O vacancy in amorphous In–Ga–Sn–O with a cation ratio In:Ga:Sn of 1:1:1 by r2SCAN meta-GGA (remark: a learned potential made the glass; not checked against measurements; the RPA puts such levels lower in energy; some of its traps are shallow in r2SCAN, and may ionise in a larger cell) => standard deviation over sites of the transition level (+2/0) 0.43 eV, standard deviation over sites of the transition level (+2/0, after any downhill hop at each charge) 0.46 eV, standard deviation over sites of the transition level (+2/0, with both charges kept at one site) 0.32 eV
amorphous oxide of In and Zn in the atomic ratio 2:1, O atom (bonded to 1 In and 3 Zn; 3.44 Å from the defect) at interstitial H (charge -1; as H on metal; nearest metals Zn at 1.9 Å, In at 2.0 Å, Zn at 2.1 Å, Zn at 2.8 Å and In at 3.3 Å) by LAK on r2SCAN geometries (remark: such values missed their lab check; a learned potential made the glass; usually not the lowest form at this charge) => quadrupole coupling C_Q of ¹⁷O 2.52 MHz
aqueous process yielding P(O)(OH)2(OAl(OH)2(H2O)) + PH3 from H3PO4 + Al(OH)2(PH2)(H2O), 1 M undissociated species in pure water, implicit solvent only by ωB97M-V/SMD//B3LYP-D4 (remark: checked against only a few measurements) => Gibbs energy of reaction at 25 °C -132.4 kJ/mol, electronic energy of reaction -139.7 kJ/mol
InGaZnO4 in P2/m, Sn on Ga's site next to a vacancy of Zn, with its cations ordered, net spin 1 μB at charge +2 and 0 μB at charge +1 by DD-r2SCAN (remark: one charge is never the lowest (negative U); such barriers missed their lab check, and real ones can be far lower) => classical capture barrier from the configuration-coordinate curves (electron capture at charge +2) 0.11 eV, Marcus capture barrier (electron capture at charge +2) 0.13 eV, Marcus capture barrier (hole capture at charge +1) 0.00 eV
a-In–Ga–Zn–O with cation ratio In:Ga:Zn = 3:2:1, In atom (bonded to 6 O; 3.70 Å from the defect) at an O vacancy holding one H (charge +1; as H on metal; the missing O was bonded to 1 In, 1 Ga and 2 Zn; nearest metals Ga at 1.9 Å, Zn at 2.3 Å, In at 2.5 Å, Zn at 2.6 Å and Ga at 3.2 Å) by r2SCAN meta-GGA (remark: not checked against measurements; a learned potential made the glass; includes a lasting rearrangement of the glass; without the cell's charged background, about 0.2 eV higher per unit of positive charge; with the core hole its sign may differ) => initial-state In 1s binding-energy shift (relative to its element's mean in the defect-free film) -0.04 eV, initial-state In 1s binding-energy shift (relative to the same atom without the defect) 0.00 eV
P-for-Si substitution at the commensurate tetragonal MoSi2(110)/β-Si3N4(0001) interface, preferred site, area per solute 0.53 nm², surface cell ratio 3:1, relative rotation 29.9°, residual Si3N4 strain 3.1% / 2.8% by r2SCAN meta-GGA (remark: an idealized interface, with no sites tried inside the Si3N4) => shortest P-Mo distance from the solute 2.43 Å, shortest P-Si distance from the solute 2.63 Å, Bader charge of the P solute -0.77 e, Voronoi volume of the P solute 13.3 Å³
aminated m-HfO2(001) (3.8 μ-NH2 nm⁻², 3.8 μ-OH nm⁻²), F atom (bonded to Si; accepting an H bond from N) of intact adsorbed SiF4, adsorption density 0.95 nm⁻² by HSE06 ΔSCF on r2SCAN+rVV10 geometries (remark: its lab check passed, but had no case like this; the surface is metastable, as it has a lower form) => core-level F 1s binding energy (from the vacuum level of the adsorbate-free surface, calibrated to one measured line) 690.78 eV
a shorted capacitor of polar (Pca21) Hf0.5Zr0.5O2 (111) between Ru(0001) electrodes, 6 cation planes thick, ordered alloy, hcp Ru strained to fit the film, abrupt single-domain model, polarization counted from cubic fluorite, with W in place of the metal of the electrode's first plane at its top interface, polarized away from the top interface by r2SCAN+rVV10 (remark: not checked against measurements) => out-of-plane electric field in the film (negative if it opposes the polarization) 3.3 MV/cm
Si0.5Ge0.5(100)-(2×1):Cl (one Cl per dimer atom), etch step (*Ge)SiCl3 + *Ge-Cl → *Ge + *Ge + SiCl4(g) (SiCl4 leaving, with a neighbour's Cl; once the site has reacted with 2 Cl2), at the Si that starts bonded to Cl at 2.07, Cl at 2.07, Cl at 2.08, Cl at 2.68 and Ge at 2.55 Å, whose 2.55 Å bond breaks, 1.22 nm² cell by r2SCAN+rVV10 (remark: includes the strain of a crowded layer; its k-points omit Γ, so the gap may be too wide; may include the relief of strain in an etched pit; one random arrangement of the alloy) => highest occupied level of the slab (after the step, with any gaseous product gone, relative to vacuum) -6.44 eV, lowest unoccupied level of the slab (after the step, with any gaseous product gone, relative to vacuum) -5.69 eV
trigonal tungsten carbide (W2C) in P-31m, substitutional Na impurity at the W site by r2SCAN meta-GGA (remark: not checked against measurements) => solution energy (against bulk Na and bulk W) 1.58 eV
CaTiO3 perovskite (2 Na_Ca + 1 O vacancy per 8 f.u.), lowest-energy configuration found, zero stress, space group P1 by r2SCAN+rVV10 (remark: not checked against measurements) => mean bond length of Na 2.564 Å, shortest bond of Na 2.314 Å, effective coordination number of Na 7.8, largest displacement of Na from its ideal site 0.13 Å, mean bond length of Ca 2.455 Å, shortest bond of Ca 2.303 Å
O vacancy with 2 N in place of 2 O beside it near the interface of amorphous Al2O3 on β-Ga2O3(-201), 1.1 Å into the a-Al2O3 from interface 1 by HISS (remark: one site in one model; a metastable level in HSE06; the glass itself may hold the carrier; involves a charge at which two N have bonded as N2 or its anion; the defect moves or rebonds away from this site; includes a wider rearrangement of the stack; the same calculation in HSE06 missed its lab check) => transition level above valence band of β-Ga2O3 (+3/+2) 0.93 eV
amorphous oxide of In and Ga in the atomic ratio 1:1, O atom (bonded to 2 In and 2 Ga; 2.85 Å from the defect) at an O vacancy (charge +2; the missing O was bonded to 3 In and 1 Ga; nearest metals In at 2.4 Å, In at 2.4 Å, Ga at 2.5 Å, In at 2.6 Å and Ga at 3.1 Å) by HSE06 on r2SCAN geometries (remark: such values missed their lab check; a learned potential made the glass; includes a lasting rearrangement of the glass) => quadrupole coupling C_Q of ¹⁷O 1.98 MHz
breakdown of CH3OH* into CH3* and OH* on an Ru(10-15) surface carrying a preadsorbed O layer of 8.9 atoms per nm², 1.35 nm² surface supercell by optB88-vdW//rev-vdW-DF2 (remark: not checked against measurements; the layer rearranges into a higher form than its reference, and a lower one may exist; the search may have missed a lower arrangement of the layer) => reaction energy (each species adsorbed separately) 0.12 eV
amorphous In-Ga-Zn oxide (In:Ga:Zn = 2:1:2), O atom (bonded to 2 In and 2 Zn; 3.40 Å from the defect) at an O vacancy holding two H (charge +2; as one H on metal and a hydroxyl; the missing O was bonded to 3 In and 1 Zn; nearest metals Zn at 1.9 Å, In at 2.1 Å, In at 2.2 Å, Ga at 3.7 Å and In at 3.8 Å) by LAK on r2SCAN geometries (remark: such values missed their lab check; a learned potential made the glass) => quadrupole coupling C_Q of ¹⁷O 1.09 MHz
reaction of Al(CH3)(NH2)Cl with NH3 to form Al(NH2)2Cl and CH4 in the gas phase by transition-state theory with Eckart tunneling on PBE0-D3(BJ)//ωB97X-D3(BJ) (remark: the same calculation in ωB97M-V missed its lab check on rates) => log10 of the rate constant in cm³ molecule⁻¹ s⁻¹ (100 °C, high-pressure limit) -16.4, log10 of the rate constant in cm³ molecule⁻¹ s⁻¹ (200 °C, high-pressure limit) -15.8, log10 of the rate constant in cm³ molecule⁻¹ s⁻¹ (300 °C, high-pressure limit) -15.3, log10 of the rate constant in cm³ molecule⁻¹ s⁻¹ (400 °C, high-pressure limit) -14.9